Task: estimate the scalar-relativistic Hartree-Fock result for an isolated pair of neutral Si and Ni atoms (lowest electronic state found, relative to the separate atoms) (remark: not checked against measurements).
Answer: interaction energy (1.1 Å apart) 35.64 eV, interaction energy (1.2 Å apart) 23.76 eV, interaction energy (1.3 Å apart) 15.91 eV, interaction energy (1.4 Å apart) 10.66 eV, interaction energy (1.5 Å apart) 7.202 eV and interaction energy (1.6 Å apart) 4.891 eV

Task: estimate the rev-vdW-DF2 result for CHCO adsorbed on Ir(111).
Answer: shortest bond from adsorbate C to surface Ir 2.08 Å, C-H bond length within the adsorbate 1.10 Å, C-C bond length within the adsorbate 1.47 Å and C-O bond length within the adsorbate 1.20 Å

Task: estimate the RPBE result for non-defect Ga-O bond near the interface of a-In3GaZn2O8 covered by a-Al2O3 (0.4 Å into the amorphous Al2O3 from interface 1, total charge 0, reaction: Ga-O + HF → Ga-F + H-O) (remark: one path at one site in one model; no saddle lies above both ends; not checked against measurements).
Answer: energy of the transition state relative to the neutral site alone and HF in the gas 1.14 eV

Task: estimate the optB88-vdW//rev-vdW-DF2 result for the elementary step *Al(acac) → *Al + *acac over Ru(0001) (acac: acetylacetonate) (remark: this method puts whole depositions too far uphill).
Answer: reaction energy (each species adsorbed separately) 0.96 eV

Q: What does LAK on r²SCAN geometries give for an O atom (bonded to 3 Ga; 3.87 Å from the defect) at interstitial H (charge -1; as a hydroxyl; nearest metals Ga at 2.3 Å, Zn at 2.5 Å, Ga at 2.6 Å, In at 2.8 Å and In at 2.8 Å) in amorphous In-Ga-Zn-O (In:Ga:Zn = 3:2:1) (remark: such values missed their lab check; a learned potential made the glass; metals trap two of the electrons, and in HSE06 such forms are almost never as stable as charge +1; includes a lasting rearrangement of the glass)?
A: The quadrupole coupling C_Q of ¹⁷O is 4.40 MHz.

Q: What does RPBE//rev-vdW-DF2 give for the decomposition of adsorbed Al(acac)I to adsorbed Al(acac) and an adsorbed iodine atom on the Al/Ir-terminated (110) surface of IrAl (acac: acetylacetonate) (remark: DFT didn't follow the whole path; the top lies below the separated reactants or products)?
A: The activation barrier from the adsorbed reactant is -0.56 eV.

Q: What does r²SCAN give for an O atom (of a hydroxyl; neighbours In at 2.15 Å (which has 5 O), In at 2.22 Å (5 O), In at 2.44 Å (6 O); H at 0.967 Å; 0.97 Å from the defect) at interstitial H (charge -1; as a hydroxyl; nearest metals In at 2.5 Å, In at 2.5 Å, In at 2.6 Å, In at 2.8 Å and In at 2.8 Å) in amorphous form of In2O3 (remark: not checked against measurements; a learned potential made the glass; it may ionize in a larger cell; metals trap two of the electrons, and in HSE06 such forms are almost never as stable as charge +1; includes a lasting rearrangement of the glass; without the cell's charged background, about 0.2 eV higher per unit of positive charge; with the core hole its sign may differ)?
A: The initial-state O 1s binding-energy shift (relative to its element's mean in the defect-free film) is 0.49 eV and the initial-state O 1s binding-energy shift (relative to the same atom without the defect) is 0.20 eV.

Q: What does rev-vdW-DF2 give for CHCO adsorbed on the Mo (110) facet?
A: The net Bader charge on the adsorbate is -1.35 e, the work function change on adsorption (one adsorbate per 1.12 nm²) is 0.08 eV and the highest harmonic wavenumber of the adsorbate is 2955 cm-1.

Task: estimate the r²SCAN+rVV10 result for wurtzite-structure Zn0.67Mg0.33O with 4.17% cation-site occupancy by zirconium and 4.17% charge-compensating metal-site vacancies (zero stress, one Zn28Mg16Zr2O48 special quasirandom structure (SQS)) (remark: not checked against measurements).
Answer: static permittivity perpendicular to c (at fixed strain) 7.29 and static permittivity along c (at fixed strain) 11.37

Task: estimate the r²SCAN+rVV10 result for the reaction O-H* + O-ZrCl3* → (O)2ZrCl2* + HCl (later ligand exchange; following O-H* + ZrCl4 → O-ZrCl3* + HCl; the grafted Zr is bonded to one O and one OH of the surface) on amorphous SiO2 with 4.1 OH/nm² (in-plane supercell area 1.45 nm²) (remark: one patch of a glass that a learned potential made; the saddle may be that of another motion).
Answer: zero-point correction to the activation barrier -0.12 eV

Task: estimate the LAK on r²SCAN geometries result for SiGe (F-43m) with Sb replacing 0.926% of the Si atoms (2.2×10²⁰ cm⁻³) (ordered alloy supercell, periodic charge-neutral doping, pristine r2SCAN lattice constants, SOC not included) (remark: not checked against measurements).
Answer: number of free electrons per dopant 1

Task: estimate the RPBE//rev-vdW-DF2 result for Ni(CH3N(CH3)CH2C(CH3)O) adsorbed on Ni/Si-terminated NiSi(010) (axes b < a < c) (remark: the same calculation in rev-vdW-DF2 missed its lab check).
Answer: formation energy (against Ni(s), CH4(g), H2O(g), NH3(g) and H2(g)) 4.89 eV

Q: What does HSE give for Pca2₁ Hf0.5Zr0.5O2 with La on 3.12% and Ta on 3.12% of the cation sites (zero stress, one Hf15Zr15LaTaO64 special quasirandom structure (SQS)) (remark: not checked against measurements)?
A: The Hill bulk modulus is 204 GPa and the Hill shear modulus is 108 GPa.

Q: What does ωB97M-V//ωB97X-D3(BJ) give for dissociative ionization of gaseous TaCl2(OH) into TaCl(OH) + Cl⁺ + 2 e⁻ by electron impact (remark: not checked against measurements; a ground state's spin is unsure; spin-contaminated)?
A: The thermochemical threshold energy at 0 K is 18.05 eV.

Task: estimate the r²SCAN+rVV10 result for the reaction Si-CH3 + HF → Si-F + CH4 of one molecule with one Si-CH3 bond in methyl-terminated OSG (SiCOH) with Me/Si = 1.0 (Si22C22O33H66 cell) (once the molecule has reacted with one 1.84 Å bond taken as typical, where the attacked silicon was bonded to 3 O and 1 C and the departing carbon to 3 H and 1 Si, making angles of 110°, 111° and 113° with the bond) (remark: the glass is a bond-switching model).
Answer: Bader charge of the attacked Si 3.27 e and Bader charge of the molecule's F -0.86 e

Q: What does LAK ΔSCF on r²SCAN geometries give for an O atom (neighbours In at 2.12 Å (which has 5 O), In at 2.18 Å (6 O), In at 2.22 Å (5 O), In at 2.23 Å (6 O); 2.38 Å from the defect) at an O vacancy (charge +2; the missing O was bonded to 3 In and 1 Zn; nearest metals Zn at 1.9 Å, In at 2.1 Å, In at 2.4 Å, In at 2.9 Å and In at 3.3 Å) in amorphous In-Zn oxide (In:Zn = 2:1) (remark: not checked against measurements; a learned potential made the glass; includes a lasting rearrangement of the glass; without the cell's charged background, about 0.2 eV higher per unit of positive charge)?
A: The core-level O 1s binding-energy shift (relative to its element's mean in the defect-free film) is 0.37 eV.

Task: estimate the PBE0-D3(BJ)/SMD//B3LYP-D4 result for the aqueous reaction of HF with SiF3–NHSi(OH)3 (a molecular model of silicon nitride) to cleave the Si–N linkage (3 additional explicit water molecules, 1 M etchant, associative mechanism) (remark: this method missed its lab check; the change with temperature is unreliable; ωB97M-V's Si-N barriers are far below those from measured etch rates).
Answer: log10 of the Eyring rate per bond in s⁻¹ (80 °C, 1 mol/L of etchant) 7.2

Q: What does r²SCAN-D4/SMD//B3LYP-D4 give for AcOOH-mediated oxidation of the silicon model compound SiH(OH)2–SiH3 at its Si–Si bond in water (3 extra explicit H2O, [etchant] = 1 M, multistep oxidation pathway) (remark: this method missed its lab check)?
A: The Gibbs energy of the reactant complex relative to the separated reactants (25 °C) is 11.0 kJ/mol, the Gibbs energy of the intermediate relative to the separated reactants (adduct, 25 °C) is 42.5 kJ/mol, the Gibbs energy of the second transition state relative to the separated reactants (Si-O forms, Si-Si breaks, O-O breaks and H transfer, 25 °C) is 37.9 kJ/mol and the Gibbs energy of the product complex relative to the separated reactants (25 °C) is -533.6 kJ/mol.

Task: estimate the r²SCAN+rVV10 result for polar orthorhombic (Pca21) ZrO2 with Mg on 3.12% of the cation sites and compensating vacancies on 1.56% of the O sites ((111) film at -1% biaxial strain, one quasi-random Zr31MgO63 cell) (remark: not checked against measurements).
Answer: mean static permittivity (at fixed strain) 24.3, static permittivity normal to the film (at fixed strain) 25.3, mean optical permittivity 4.98, static permittivity along the long axis a (at fixed strain) 20.6, static permittivity along b (at fixed strain) 25.3 and static permittivity along the polar axis c (at fixed strain) 27.0

Task: estimate the r²SCAN result for an O atom (bonded to 1 In, 1 Ga and 2 Zn; 3.87 Å from the defect) at interstitial H (charge +1; as a hydroxyl; nearest metals Zn at 2.7 Å, Zn at 2.7 Å, Zn at 2.7 Å, Zn at 3.5 Å and In at 3.8 Å) in reduced-density amorphous InGaZnO4 (ρ = 5.24 g cm⁻³) (remark: such values missed their lab check; a learned potential made the glass; the sign means little, as η is near 1).
Answer: quadrupole coupling C_Q of ¹⁷O -3.01 MHz and field-gradient asymmetry η 0.95

Q: What does binary-encounter-Bethe (BEB) theory on Hartree-Fock orbitals with an ωB97M-V threshold give for gaseous CoI(CO)2 (name: dicarbonyliodocobalt) (remark: not checked against measurements; its ionization threshold is unsure; Hartree-Fock's electronic state may differ from DFT's)?
A: The total electron-impact ionization cross section at 70 eV is 12.7 Å², the total electron-impact ionization cross section at 100 eV is 12.5 Å², the total electron-impact ionization cross section at 200 eV is 10.3 Å², the total electron-impact ionization cross section at 500 eV is 6.39 Å² and the total electron-impact ionization cross section at 1000 eV is 3.99 Å².

Q: What does ωB97M-V//ωB97X-D3(BJ) give for the gas-phase dissociative ionization e⁻ + NbO(OMe)3 → NbO(OMe)2⁺ + OCH3 + 2 e⁻ (remark: not checked against measurements)?
A: The thermochemical threshold energy at 0 K is 11.68 eV.

Task: estimate the scalar-relativistic Hartree-Fock result for an isolated pair of neutral C and Si atoms (lowest electronic state found, relative to the separate atoms) (remark: not checked against measurements).
Answer: interaction energy (0.3 Å apart) 923.8 eV, interaction energy (0.35 Å apart) 644.4 eV, interaction energy (0.4 Å apart) 458.0 eV, interaction energy (0.45 Å apart) 332.0 eV, interaction energy (0.5 Å apart) 245.5 eV and interaction energy (0.6 Å apart) 142.6 eV

Q: What does HISS give for a defect pair of an Y-on-Al substitution and a vacant Al site in w-AlN (N↑ − N↓ equivalent to 2 μB at q = -1 and 1 μB at q = -2, higher-lying local minimum at q = -1) (remark: such values missed their lab check)?
A: The relaxation energy (charge -1, from the geometry of charge -2) is 0.88 eV, the Huang Rhys factor (charge -1, from the geometry of charge -2) is 16, the effective phonon energy (charge -1, along the -1/-2 configuration coordinate) is 47 meV, the relaxation energy (charge -2, from the geometry of charge -1) is 0.92 eV, the Huang Rhys factor (charge -2, from the geometry of charge -1) is 16 and the effective phonon energy (charge -2, along the -1/-2 configuration coordinate) is 50 meV.

Task: estimate the ωB97M(2) with measured sublimation enthalpies result for the reaction RhCp(CO)2(g) + 10 HCOOH(g) → Rh(s) + 17 CO(g) + 15/2 H2(g) + 5 H2O(g) (remark: the same calculation in ωB97M-V missed its lab check).
Answer: reaction enthalpy at 298 K 9.40 eV

Task: estimate the RPBE//PBE0-D3(BJ) result for the gas-phase reaction Al(CH3CH(CH3)O)(N(CH3)2)2 → Al(CH3CH(CH2)O)(N(CH3)2) + HN(CH3)2 (remark: not checked against measurements).
Answer: reaction enthalpy at 298 K 124.5 kJ/mol

Task: estimate the ωB97M(2)//PBE0-D3(BJ) result for the gas-phase reaction ZnCl(OEt) → ZnHCl + MeCHO (remark: not checked against measurements).
Answer: reaction enthalpy at 298 K 81.5 kJ/mol

Task: estimate the HISS result for vacant O site near the boundary between non-crystalline HfO2 and non-crystalline SiO2 (2.0 Å into the amorphous HfO2 from interface 1, total charge +1, reaction: H in the O vacancy → the vacancy + H on a nearby anion) (remark: one path at one site in one model; not checked against measurements).
Answer: forward barrier 3.09 eV

Q: What does PBEsol (partly with r²SCAN force constants) + T-matrix and Boltzmann transport give for interstitial As in diamond-cubic Ge (Fd-3m) (charge -1, no free-carrier scattering, 1e20 defects/cm³) (remark: the same calculation in r2SCAN missed its lab check on dopants that give free carriers; from a small supercell, whose images affect the defect strongly; the host's gap nearly or wholly closes in this functional)?
A: The lattice thermal conductivity at 200 K is 32.4 W/(m K), the lattice thermal conductivity at 400 K is 19.2 W/(m K) and the lattice thermal conductivity at 600 K is 13.6 W/(m K).

Task: estimate the r²SCAN+rVV10 result for dicobalt hexacarbonyl tert-butylacetylene adsorbed on hydroxylated anatase TiO2(001), with 4.7 terminal OH per nm² (coverage 0.78 per nm², intact) (remark: the real surface's reconstruction is left out).
Answer: deformation energy of the surface 0.07 eV, deformation energy of the adsorbate 0.03 eV, interaction energy of the deformed adsorbate and surface -1.15 eV and nonlocal dispersion term of the adsorption energy -0.70 eV

Task: estimate the PBEsol on HSE06 geometries result for an Au interstitial defect in diamond cubic Si (charge 0, spin 1/2, about Td symmetry, nucleus: Si with 4 Si at 2.36 Å, 4.7 Å from the atom with the most spin, mean of 4 alike) (remark: this charge is never the stable one; probably depends on the cell's size; the isotropic part lacks core polarization).
Answer: isotropic ²⁹Si hyperfine coupling a -23.3 MHz and axial ²⁹Si hyperfine coupling b (A∥ = a + 2b) -0.23 MHz

Q: What does rev-vdW-DF2 give for SiF2I2 on Ni-terminated δ-Ni2Si(100), axes b < a < c (remark: this method missed its lab check)?
A: The adsorption energy (negative if bound) is -1.44 eV and the formation energy (against HF(g), SiH4(g), HI(g) and H2(g)) is -5.20 eV.